First-principles data

## hexagonal Ag1 K5 S3 in P-62m, hexagonal, +3% (0001) biaxial strain, out-of-plane dimension fixed
HSE06@PBE results
calculated lowest direct band-gap energy E_dir: 2.077 eV

## PtRh2Ni3Al6 in Pmm2
DFT (PBEsol) results
formation energy: -0.84 eV atom⁻¹

## S1 Se1 W1, two-dimensional crystal, uniaxial strain εxx = +4%, x ∥ shortest lattice vector
r2SCAN meta-GGA results
direction-averaged hole mass mh (harmonic mean): 1.874 m_0
E_strain: 18.16 meV per atom
uniaxial membrane stress (negative in compression): 4.606 N/m

## monoclinic Bi3 Sb1 Se1 Te5 in Cm, monoclinic, +2% (100) biaxial strain, out-of-plane dimension fixed
PBE+D3 results
E_strain: 7.710 meV per atom
half-trace of the in-plane stress tensor (compression negative): 1.759 GPa

## rhombohedral O3 Tl1 Y1 in R32, rhombohedral, with the lattice vectors of YInO3
r2SCAN meta-GGA results
lowest Γ-point phonon frequency excluding acoustic modes (imaginary reported as negative): 112.6 cm-1

## tetragonal O2 Sb1 Tl1 in P4mm, tetragonal
MACE-MPA-0+D3(BJ) (machine-learned potential) results
K0: 22 GPa

## orthorhombic Ge1 Sb2 Se2 Te2 in Imm2, orthorhombic
PET-OMAD-S (machine-learned potential) results
remark: without LO-TO splitting
highest phonon wavenumber at q = 0 (without LO–TO splitting): 193 cm-1

## Ti3NbCo8 in R3m, +1.5% biaxial strain in the (11-20) plane
MACE-MPA-0 (machine-learned potential) results
volume per atom: 12.8 A^3/atom

## monoclinic C5 Ge4 Si5 in Cm, monoclinic, uniaxial strain ∥ [100]: -2.4%
r2SCAN meta-GGA results
lattice parameter a: 15.00 Å
lattice constant b: 3.324 Å
unit-cell edge length c: 8.092 Å
theoretical density: 4.310 g/cm3
mean nearest-neighbour distance: 1.911 Å
shortest Si–X distance (X in the first shell): 1.915 Å

## rhombohedral Ga1 In1 O3 in R3c, rhombohedral
r2SCAN meta-GGA results
remark: without LO-TO splitting
highest phonon wavenumber at q = 0 (without LO–TO splitting): 657 cm-1

## tetragonal Ba3 Fe2 O5 Te1 in P4/mmm, tetragonal
MACE-MPA-0 (machine-learned potential) results
volume per atom: 18.9 A^3/atom

## orthorhombic O6 Sc2 Sr1 Ti1 in Imm2, orthorhombic
rigid-ion Morse (force field) results
Voigt–Reuss–Hill shear modulus: 60.72 GPa
modulus of elasticity (Hill average): 158.6 GPa
ν_VRH: 0.306
vL (polycrystal): 7.145 km/s
transverse sound velocity vt of the polycrystalline aggregate: 3.775 km/s
θD from elastic constants: 541.0 K

## marcasite-type RuSb2 in Pnnm, orthorhombic
r2SCAN meta-GGA results
lowest Γ-point phonon frequency excluding acoustic modes (imaginary reported as negative): 93.47 cm-1

## Cu
DFT (PBEsol) results
average DOS within approximately ±0.2 eV of the Fermi level: 0.299 states/eV per atom
mean Fermi velocity ⟨vF⟩: 10.94 10⁵ m/s
Voigt–Reuss–Hill shear modulus: 58.82 GPa
modulus of elasticity (Hill average): 157.8 GPa
ν_VRH: 0.341
vL (polycrystal): 5.146 km/s
observed: shear modulus 47 GPa (298 K), Young's modulus 129.8 GPa (298 K, OFHC grade), Poisson's ratio 0.36 (298 K), longitudinal speed of sound 4759 m/s (annealed)

## L10 CoNi
vdW-DF-cx results
total magnetic moment per atom: 1.14 μB/atom
observed: CoNi (Fm-3m): saturation moment per atom 1.2 μB (extrapolated to 0 K and infinite field, magnetic induction)

## monoclinic Al1 B2 N2 P1 in Cm, monoclinic
rVV10 results
lattice parameter a: 5.229 Å
lattice constant b: 7.214 Å
unit-cell edge length c: 4.961 Å
theoretical density: 2.168 g/cm3
mean nearest-neighbour distance: 1.605 Å
lattice parameter β (conventional cell): 118.3 °